{"formula": "O vacancy near the nitrided SiO2/4H-SiC interface (polar faces)", "case": "4.3 Å into the amorphous SiO2 from interface 2, the C face, (000-1), of 4H-SiC against nitrided SiO2, at a site bonded to 2 Si", "xc": "TASK", "remark": "one site in one model; shallow levels aren't counted", "most stable charge state from the VBM to the CBM of 4H-SiC [e]": 0.00}